First-principles data

pilsenite (Bi4Te3), substitutional Ti on the Bi site (3-fold site), 1 out of 16 | r²SCAN (remark: doubtful) | substitution energy: 1.32 eV
CN4VW4 in P3m1, substitutional P on the N site (site 4 of 4), 1 out of 16 | HSE (remark: doubtful: it includes the strain energy of another functional's geometry) | substitution energy: 0.98 eV
c-N4Zr3 in I-43d, substitutional K on the Zr site, 1 out of 12 | MACE-MPA-0+D3(BJ) (machine-learned potential) | substitution energy: 7.44 eV
Mo4Se5Te3 in P1, I substituting for Te (site 1 of 3), 1 in 6 | r²SCAN+D3(BJ)-ATM | substitution energy: 0.89 eV
RuPtAl4 in R-3m, Si substituting for Al (4-fold site), 1 in 16 | LDA (remark: doubtful: it includes the strain energy of another functional's geometry) | substitution energy: 0.09 eV
Hf3S7SeTa in P3m1, substitutional Cl on the S site (site 4 of 7), 1 out of 28 | r²SCAN+D3(BJ) | substitution energy: -0.70 eV
AsLa8S3Te4 in R-3m, substitutional Br on the S site, 1 out of 6 | mBEEF | substitution energy: 1.78 eV
Ba2BiI in R-3m, substitutional La on the Ba site, 1 out of 14 | GGA-PBEsol (remark: doubtful) | substitution energy: 0.49 eV
KRhTe2 in R3m, Mn substituting for Rh, 1 in 7 | HSE (remark: doubtful: it includes the strain energy of another functional's geometry) | substitution energy: 0.65 eV
tetragonal O3PbTi, substitutional Sc on the Pb site, 1 out of 8 | r²SCAN | substitution energy: -3.79 eV
YTaGe in P4/nmm, Sb substituting for Ge, 1 in 8 | GGA-PBEsol | substitution energy: 0.15 eV
CCoLa2Pd in P4/mmm, substitutional Zn on the Pd site, 1 out of 6 | PET-OMat-S (machine-learned potential) | substitution energy: 0.92 eV
Al3GaMg2O8 in R3m, substitutional P on the O site (next to 3 Al and 1 Mg), 1 out of 32 | HSE (remark: doubtful: it includes the strain energy of another functional's geometry) | substitution energy: 9.24 eV
Cu3In4Ni5 in P3m1, substitutional Pb on the In site (next to 3 Cu, 3 In and 8 Ni), 1 out of 12 | r²SCAN+SOC (remark: doubtful: it includes the strain energy of another functional's geometry) | substitution energy: 1.11 eV
Pb4SSeTe2 in R-3m, P substituting for Se, 1 in 4 | r²SCAN | substitution energy: 1.95 eV
Bi3InSe6 in P21/m, substitutional Br on the Se site (site 2 of 6), 1 out of 24 | rVV10 (remark: doubtful: it includes the strain energy of another functional's geometry) | substitution energy: -0.85 eV